First-principles data

Task: estimate the r²SCAN result for an O atom (bonded to 2 In and 1 Ga at 1.82 to 2.24 Å) in amorphous In-Ga oxide (In:Ga = 3:1) (defect-free, quenched sample 3) (remark: such values missed their lab check; a learned potential made the glass).
Answer: C_Q(¹⁷O) 5.37 MHz and η (EFG) 0.28

Q: What does r²SCAN give for an O atom (bonded to 4 In; 2.48 Å from the defect) at interstitial H (charge -1; as H on metal; nearest metals In at 1.8 Å, In at 1.9 Å, In at 2.6 Å, Zn at 3.2 Å and In at 3.6 Å) in amorphous InGaZnO<sub>4</sub> quenched at 270 K/ps (remark: such values missed their lab check; a learned potential made the glass; usually not the lowest form at this charge; the sign means little, as η is near 1)?
A: The C_Q(¹⁷O) is -2.50 MHz and the η (EFG) is 0.95.

Task: estimate the LAK on r2SCAN geometries result for an O atom (bonded to 4 Zn at 1.93 to 2.04 Å) in a-InZnO (In:Zn = 1:3) (defect-free, melt-quenched sample 4) (remark: such values missed their lab check; a learned potential made the glass; the sign means little, as η is near 1).
Answer: C_Q(¹⁷O) 1.43 MHz

Task: estimate the r²SCAN result for an O atom (bonded to 3 Ga; 2.71 Å from the defect) at interstitial H (charge -1; as H on metal; nearest metals Ga at 1.6 Å, Ga at 2.6 Å, Ga at 3.1 Å, Ga at 3.2 Å and Ga at 3.3 Å) in a-InGaO (In:Ga = 1:5) (remark: such values missed their lab check; a learned potential made the glass; usually not the lowest form at this charge).
Answer: C_Q(¹⁷O) 4.05 MHz and η (EFG) 0.52